Calculated properties

Calculations on Au1 Ir1 Mg2 (P4/mmm) with DFT (r2SCAN) yield a unscreened plasma energy of free electrons of 5.92 eV, a least unscreened plasma energy over polarisations of 3.44 eV, a lowest plasmon of 14.52 eV, a plasmonic quality −ε1/ε2 at 633 nm of 0.31, a sunlight absorbed by an opaque piece of 32 % and a daylight through a 10 nm film of 25 %.
With DFT (r2SCAN), we obtain for B5 Gd2 (P2₁/c) a unscreened plasma energy of free electrons of 1.51 eV, a least unscreened plasma energy over polarisations of 1.32 eV, a lowest plasmon of 17.41 eV, a sunlight absorbed by an opaque piece of 53 %, a daylight through a 10 nm film of 33 % and a width of hyperbolic range of 0.00 eV.
Calculations on Sr2PtGe3 (Fmmm) with DFT (r2SCAN) yield a unscreened plasma energy of free electrons of 3.13 eV, a least unscreened plasma energy over polarisations of 1.88 eV, a lowest plasmon of 13.18 eV, a sunlight absorbed by an opaque piece of 56 %, a daylight through a 10 nm film of 33 % and a width of hyperbolic range of 0.00 eV.
With DFT (r2SCAN), we obtain for ZrFe4B4 (P42/nmc) a unscreened plasma energy of free electrons of 1.70 eV, a lowest plasmon of 23.12 eV, a sunlight absorbed by an opaque piece of 44 %, a daylight through a 10 nm film of 19 % and a mean interband ε2 from 800 to 2500 nm of 40.
With DFT (r2SCAN), we obtain for Co3 Ni1 Si8 (Pm3̄m) a unscreened plasma energy of free electrons of 5.96 eV, a lowest plasmon of 21.12 eV, a sunlight absorbed by an opaque piece of 45 %, a daylight through a 10 nm film of 52 % and a mean interband ε2 from 800 to 2500 nm of 12.
Calculations on As2 Ir1 Th2 (P6₃/mmc) with DFT (r2SCAN) yield a unscreened plasma energy of free electrons of 2.62 eV, a least unscreened plasma energy over polarisations of 2.49 eV, a lowest plasmon of 15.69 eV, a sunlight absorbed by an opaque piece of 56 %, a daylight through a 10 nm film of 40 % and a width of hyperbolic range of 0.00 eV.
Calculations on Cd1 In2 Ir1 Rb1 (P4/mmm) with DFT (r2SCAN) yield a unscreened plasma energy of free electrons of 2.30 eV, a lowest plasmon of 0.69 eV, a width of clear window above plasmon of 0.60 eV, a sunlight absorbed by an opaque piece of 62 %, a daylight through a 10 nm film of 29 % and a width of hyperbolic range of 0.05 eV.
With DFT (r2SCAN), we obtain for Ga6 Ni1 Sr1 (P4/mmm) a unscreened plasma energy of free electrons of 5.54 eV, a least unscreened plasma energy over polarisations of 3.98 eV, a lowest plasmon of 13.93 eV, a plasmonic quality −ε1/ε2 at 633 nm of 0.06, a sunlight absorbed by an opaque piece of 37 % and a daylight through a 10 nm film of 23 %.